DFT results

At the GAM level, Co substituting for Fe (site 2 of 2) in FeSi2 in Cmce (1 in 8) (remark: doubtful) shows a net magnetic moment of the simulation cell (spin only) of 0.230 Bohr magnetons and a maximum spin magnetic moment on a single atom of 0.079 Bohr magnetons.

According to PBEsol, a Ni substitutional on Ta (Ni_Ta) in wolframite InTaO₄ (1 in 4) has a net magnetic moment of the simulation cell (spin only) of 1 Bohr magnetons and a maximum spin magnetic moment on a single atom of 0.292 Bohr magnetons.

According to LDA, a Fe substitutional on P (Fe_P) in Ag₃PSe₄ in Pmn2₁, no. 31 (1 in 4) has a net magnetic moment of the simulation cell (spin only) of 3.019 Bohr magnetons and a maximum spin magnetic moment on a single atom of 2.816 Bohr magnetons.

At the LDA level, a Hf substitutional on Ag (Hf_Ag) in AgC₄N₃ in Ima2, no. 46 (1 in 4) shows a net magnetic moment of the simulation cell (spin only) of 0.998 Bohr magnetons and a maximum spin magnetic moment on a single atom of 0.270 Bohr magnetons.

According to HSE06, neutral Ga on the As site (Ga_As) (site 7 of 8) in ordered Ga₀.₂₅Al₀.₇₅As in P3m1, no. 156 (64-atom cell) (remark: doubtful) has a net magnetic moment of the simulation cell (spin only) of 0.500 Bohr magnetons and a maximum spin magnetic moment on a single atom of 0.107 Bohr magnetons.

According to PBEsol, a neutral Cl vacancy in a sheet of Cu2MoCl6 (36-atom cell) has a net magnetic moment of the simulation cell (spin only) of 9 Bohr magnetons and a maximum spin magnetic moment on a single atom of 1.648 Bohr magnetons.

According to HSE06, neutral vanadium on the Zr site (site 2 of 2) in Hf₃Zr₄VN₈ in R-3m, no. 166 (32-atom cell) has a net magnetic moment of the simulation cell (spin only) of 6.641 Bohr magnetons and a maximum spin magnetic moment on a single atom of 2.212 Bohr magnetons.

According to AM05, a Pb substitutional on In (Pb_In) in Mg₂AgInTe₄ in I-42m, no. 121 (1 in 5) (remark: doubtful: the moment doesn't fit the electron count, so bands are partly filled on this k-mesh) has a net magnetic moment of the simulation cell (spin only) of 0.856 Bohr magnetons and a maximum spin magnetic moment on a single atom of 0.082 Bohr magnetons.

At the r2SCAN level, a S substitutional on Cl (S_Cl) in LiAg₃Cl₄ in I-42m, no. 121 (6.25% S) (remark: doubtful) shows a net magnetic moment of the simulation cell (spin only) of 1 Bohr magnetons and a maximum spin magnetic moment on a single atom of 0.293 Bohr magnetons.

At the optB88-vdW level, N substituting for O (site 3 of 4) in SrZrGe2O7 in C2 (1 in 21) shows a net magnetic moment of the simulation cell (spin only) of 1 Bohr magnetons and a maximum spin magnetic moment on a single atom of 0.855 Bohr magnetons.

At the r2SCAN level, a Rh substitutional on Ca (Rh_Ca) in orthorhombic CaZrO₃ in Pnma, no. 62 (1 in 8) shows a net magnetic moment of the simulation cell (spin only) of 3 Bohr magnetons and a maximum spin magnetic moment on a single atom of 2.124 Bohr magnetons.

According to PBEsol+SOC, a neutral Ga vacancy (V_Ga) (site 1 of 3) in Ga₅AlN₆ in C222, no. 21 (24-atom cell) (remark: doubtful: the moment doesn't fit the electron count, so bands are partly filled on this k-mesh) has a net magnetic moment of the simulation cell (spin only) of 0.569 Bohr magnetons, a maximum spin magnetic moment on a single atom of 0.195 Bohr magnetons and a largest orbital moment magnitude on any atom of 0.000 Bohr magnetons.

At the SCAN0 level, In₁₂Ga₃Si₂N₁₃ in C2, no. 5 (far pair) shows a net magnetic moment of the simulation cell (spin only) of 2 Bohr magnetons and a maximum spin magnetic moment on a single atom of 0.180 Bohr magnetons.

At the DD-PBE0 level, a Hf substitutional on Nb (Hf_Nb) in Sr₂CoNbO₆ in Fm-3m, no. 225 (1 in 4) (remark: doubtful: the run may have ended in a false, metastable or unconverged electronic or spin state) shows a net magnetic moment of the simulation cell (spin only) of 1 Bohr magnetons and a maximum spin magnetic moment on a single atom of 0.112 Bohr magnetons.

According to r²SCAN+D3(BJ)-ATM, W substituting for Hf in tetragonal SrHfO3 in I4/mcm (1 in 6) has a net magnetic moment of the simulation cell (spin only) of 2 Bohr magnetons and a maximum spin magnetic moment on a single atom of 0.993 Bohr magnetons.

According to PBEsol, a neutral Li interstitial (Liᵢ) in Li₂MgTiO₄ in I-4m2, no. 119 (40-atom cell) (remark: doubtful) has a net magnetic moment of the simulation cell (spin only) of 0.111 Bohr magnetons and a maximum spin magnetic moment on a single atom of 0.019 Bohr magnetons.

According to vdW-DF2, a Cr substitutional on Pt (Cr_Pt) (site 2 of 2) in HfSnPt₂Se₈ in P2/m, no. 10 (1 in 4) (remark: doubtful: the moment doesn't fit the electron count, so bands are partly filled on this k-mesh) has a net magnetic moment of the simulation cell (spin only) of 2.836 Bohr magnetons and a maximum spin magnetic moment on a single atom of 2.850 Bohr magnetons.

At the r2SCAN level, an As substitutional on S (As_S) (site 1 of 2) in Ag₂Al₂S₃Te in C2, no. 5 (1 in 12) (remark: doubtful) shows a net magnetic moment of the simulation cell (spin only) of 0.333 Bohr magnetons and a maximum spin magnetic moment on a single atom of 0.089 Bohr magnetons.

At the TASK level, a Hf substitutional on La (Hf_La) (site 2 of 2) in CaLa₂ZrO₆ in R3, no. 146 (1 in 6) shows a net magnetic moment of the simulation cell (spin only) of 1 Bohr magnetons and a maximum spin magnetic moment on a single atom of 0.395 Bohr magnetons.

At the PBEsol level, neutral B on the N site (B_N) in Mg₃BN₃ in P6₃/m, no. 176 (28-atom cell) shows a net magnetic moment of the simulation cell (spin only) of 1.999 Bohr magnetons and a maximum spin magnetic moment on a single atom of 0.494 Bohr magnetons.

According to AM05, an As substitutional on S (As_S) (site 1 of 2) in SrB₂S₄ in P2/m, no. 10 (1 in 16) has a net magnetic moment of the simulation cell (spin only) of 1 Bohr magnetons and a maximum spin magnetic moment on a single atom of 0.186 Bohr magnetons.

According to r²SCAN+D3(BJ)-ATM, a neutral Bi interstitial (Biᵢ) in Sr₂AuBiO₆ in C2/m, no. 12 (50-atom cell) has a net magnetic moment of the simulation cell (spin only) of 1 Bohr magnetons and a maximum spin magnetic moment on a single atom of 0.158 Bohr magnetons.

According to LDA, a Cu substitutional on Zn (Cu_Zn) in CdZn₂S₂Te in Imm2, no. 44 (25% Cu) (remark: doubtful) has a net magnetic moment of the simulation cell (spin only) of 0.001 Bohr magnetons and a maximum spin magnetic moment on a single atom of 0.000 Bohr magnetons.

According to N12, a Te substitutional on I (Te_I) (site 4 of 4) in CsFeI₄ in P2₁/c, no. 14 (1 in 16) (remark: not the ground state) has a net magnetic moment of the simulation cell (spin only) of 19 Bohr magnetons and a maximum spin magnetic moment on a single atom of 3.399 Bohr magnetons.